DFT results

InBNP in No. 160 by DFT-HSE06 -> formation energy -0.21 eV per atom
BaPdSnSi2 in No. 107 by rev-vdW-DF2 -> volume 23.0 Å³ per atom
TiSi2C3 in No. 186 by PBEsol+DMFT -> largest lasting moment of a d shell in the paramagnet 0.000 μB, largest instantaneous moment of a d shell 1.464 μB
V7Ir in I4/mmm by PET-OMat-S (machine-learned potential) -> shear modulus (Hill average) 66.38 GPa, Young's modulus (Hill average) 179.6 GPa, elastic constant C11 285.7 GPa, elastic constant C12 186.0 GPa, elastic constant C13 139.6 GPa, elastic constant C33 328.7 GPa